Simulation summary

According to r²SCAN molecular dynamics, one impact of a neutral 25 eV Kr atom on (100)-oriented Si slab with a 2×1 reconstruction and every dimer atom singly terminated by F (normal-incidence trajectory, lateral offset 1.31 Å from Si (2.5 Å below top) and 0.63 Å from Si (3.9 Å below top), T = 0 K) (remark: one trajectory, not a mean) has a kinetic energy of the atoms that stay (at the run's end, after 663 fs) of 4.48 eV, a gain in potential energy (at the run's end, after 663 fs) of 11.31 eV and an energy carried off by the damping that stands for the surrounding solid (at the run's end, after 663 fs) of 9.40 eV.